Si–N scission reaction between F⁻ and a water-solvated silicon nitride cluster (Si(NH<sub>2</sub>)F<sub>2</sub>-NHSiH<sub>3</sub>), 3 further explicit waters, etchant at 1 mol/L, associative path
functional: DLPNO-CCSD(T)/CBS//B3LYP-D4 plus ωB97M-V/SMD solvation
remark: this method missed its lab check
G<sub>rel</sub> of the reactant complex (RC) at 25 °C, with the infinitely separated reactants set to zero: 29.1 kJ mol⁻¹
ΔG‡(TS1) vs. separated reactants (Si–O formation, 25 °C): 58.5 kJ mol⁻¹
Gibbs free energy of the first intermediate (adduct) relative to the separated reactants at 25 °C: 34.7 kJ mol⁻¹
Gibbs free energy of TS2 (2 H transfers) relative to the separated reactants at 25 °C: 61.6 kJ mol⁻¹
free energy of intermediate 2 (an adduct) with respect to the isolated reactants at 25 °C: 27.0 kJ mol⁻¹
Gibbs free energy change at 25 °C from the separated reactants to the third transition state (2 H transfers): 31.1 kJ mol⁻¹

aqueous cleavage of the In-N bond of [In(OH)3-NH2]⁻ (a cluster model of InN in an alkali) by HF with H3O⁺, 3 further explicit waters, etchant at 1 mol/L, its parts already together, a path on which the metal first binds the new group
functional: ωB97M-V/C-PCM//B3LYP-D4
remark: this method missed its lab check; includes the metal's uptake of water; the metal may hold too few waters
G<sub>rel</sub> of the reactant complex (RC) at 25 °C, with the infinitely separated reactants set to zero: -192.3 kJ mol⁻¹
ΔG‡(TS1) vs. separated reactants (In–F formation, 25 °C): -159.4 kJ mol⁻¹
Gibbs free energy change from the separated reactants to the bond-intact intermediate bearing a new non-water ligand on the metal center at 25 °C: -208.5 kJ mol⁻¹
G(TS2) − G(separated reactants) for the In–N bond-breaking step at 25 °C: -158.9 kJ mol⁻¹
ΔG of the product complex vs. separated reactants (25 °C): -183.1 kJ mol⁻¹

cleavage of the Si–C bond in Si(OH)<sub>3</sub>-CH<sub>3</sub>, a molecular model of low-k organosilicate glass, by the NH<sub>2</sub>O⁻ ion in water, 3 further explicit waters, etchant at 1 mol/L, associative path
functional: LC-ωPBE-D3(BJ)/SMD//B3LYP-D4
remark: this method missed its lab check
G<sub>rel</sub> of the reactant complex (RC) at 25 °C, with the infinitely separated reactants set to zero: -8.6 kJ mol⁻¹
ΔG‡(TS1) vs. separated reactants (Si–O formation, 25 °C): 31.2 kJ mol⁻¹
ΔG of the adduct intermediate with respect to the separate reactants at 25 °C: 24.8 kJ mol⁻¹
Gibbs energy of the Si–C cleavage/H-transfer transition state (TS2) at 25 °C measured from the reactants at infinite separation: 137.0 kJ mol⁻¹
ΔG of the product complex vs. separated reactants (25 °C): -86.2 kJ mol⁻¹

the aqueous oxidation of the Si-Si bond of SiH2(OH)-SiH2BH3⁻ (a cluster model of boron-doped silicon) by H2O2, 3 further explicit waters, etchant at 1 mol/L, multistep oxidation
functional: ωB97M-V/C-PCM//B3LYP-D4
remark: this method missed its lab check
G<sub>rel</sub> of the reactant complex (RC) at 25 °C, with the infinitely separated reactants set to zero: 17.6 kJ mol⁻¹
G(TS1) − ΣG(isolated reactants) at 25 °C (Si–O bond formation and 3 H transfers): 111.6 kJ mol⁻¹
ΔG of the adduct intermediate with respect to the separate reactants at 25 °C: 95.4 kJ mol⁻¹
G(TS2) − G(separated reactants) at 25 °C (TS2: Si–O formation, Si–Si and O–O cleavage, 3 H transfers): 122.5 kJ mol⁻¹
ΔG of the product complex vs. separated reactants (25 °C): -523.4 kJ mol⁻¹

Ge–Sn bond oxidation in GeH<sub>3</sub>-SnH<sub>3</sub> (GeSn cluster model) by aqueous H<sub>2</sub>O<sub>2</sub>, 3 further explicit waters, etchant at 1 mol/L, one-step oxidation
functional: LC-ωPBE-D3(BJ)/SMD//B3LYP-D4
remark: this method missed its lab check
G<sub>rel</sub> of the reactant complex (RC) at 25 °C, with the infinitely separated reactants set to zero: 26.7 kJ mol⁻¹
relative free energy of the TS (Ge-Sn and O-O cleavage with Ge-O and Sn-O formation, separated reactants = 0, 25 °C): 180.2 kJ mol⁻¹
ΔG of the product complex vs. separated reactants (25 °C): -316.2 kJ mol⁻¹

Si–O bond cleavage by HF in the low-k organosilicate cluster model Si(CH<sub>3</sub>)<sub>3</sub>-OH in aqueous solution, 3 further explicit waters, etchant at 1 mol/L, direct path with no adduct
functional: LC-ωPBE-D3(BJ)/SMD//B3LYP-D4
remark: this method missed its lab check
G<sub>rel</sub> of the reactant complex (RC) at 25 °C, with the infinitely separated reactants set to zero: 23.2 kJ mol⁻¹
Gibbs free energy of the transition state (Si–F formation, Si–O cleavage) relative to the separated reactants at 25 °C: 95.2 kJ mol⁻¹
ΔG of the product complex vs. separated reactants (25 °C): 5.6 kJ mol⁻¹

the aqueous cleavage of the W-O bond of WO2(OH)-OWO2OH (a cluster model of WO3) by two HF, 3 further explicit waters, etchant at 1 mol/L, its parts already together, a path on which the metal first binds the new group
functional: ωB97M-V/C-PCM//B3LYP-D4
remark: this method missed its lab check; includes the metal's uptake of water; the metal may hold too few waters; forms with a further bridge, which can be much lower, were left out
G<sub>rel</sub> of the reactant complex (RC) at 25 °C, with the infinitely separated reactants set to zero: 26.0 kJ mol⁻¹
relative Gibbs energy of intermediate 1 (bond intact, new group other than H2O on the metal center, 25 °C, separated reactants = 0): -57.5 kJ mol⁻¹
Gibbs free energy of TS2 (3 H transfers) relative to the separated reactants at 25 °C: -11.4 kJ mol⁻¹
Gibbs free energy of the second intermediate (bond intact, new non-water ligand on the metal) relative to the separated reactants at 25 °C: -40.9 kJ mol⁻¹
ΔG of the product complex vs. separated reactants (25 °C): -21.8 kJ mol⁻¹

Si–N scission reaction between F⁻ and a water-solvated silicon nitride cluster (Si(OH)<sub>3</sub>-N(SiH<sub>3</sub>)<sub>2</sub>), 3 further explicit waters, etchant at 1 mol/L, associative path
functional: ωB97M-V/C-PCM//B3LYP-D4
remark: this method missed its lab check
G<sub>rel</sub> of the reactant complex (RC) at 25 °C, with the infinitely separated reactants set to zero: 2.6 kJ mol⁻¹
ΔG‡(TS1) vs. separated reactants (Si–F formation, 25 °C): 38.1 kJ mol⁻¹
Gibbs free energy of the first intermediate (adduct) relative to the separated reactants at 25 °C: 20.5 kJ mol⁻¹
relative free energy of the second transition structure (H transfer) at 25 °C, with the sum of the isolated reactants set to zero: 73.2 kJ mol⁻¹
free energy of intermediate 2 (an adduct) with respect to the isolated reactants at 25 °C: 73.8 kJ mol⁻¹
ΔG of the product complex vs. separated reactants (25 °C): 2.5 kJ mol⁻¹